DFT results

compound & space group & case & method & calculated E_g^dir [eV] \\
\hline
Cd2Nb2O7 & Fd-3m & - & TPSS & 2.463 \\
delafossite LuAgO2 & - & - & HSE06@PBE & 4.489 \\
zinc-blende BeS & F-43m & -3% uniaxial strain along [001], other dimensions held & PBE0@PBE & 7.453 \\
monoclinic Pb8Cd2S5Te5 & Cm & +2% uniaxial strain along [100] & HSE06@PBE & 1.372 \\
In4Se3S & - & sheet, +1.6% biaxial strain in its plane & HSE06@PBE & 2.046 \\
wurtzite MgS & P63mc & started as Cmc21 & B3LYP & 4.993 \\
Ga3AlP4 & Cm & +1% biaxial strain in the (010) plane & PBEsol+D3(BJ) & 1.660 \\
InAsAlN3 & P21 & - & DFT (PBEsol) & 1.388 \\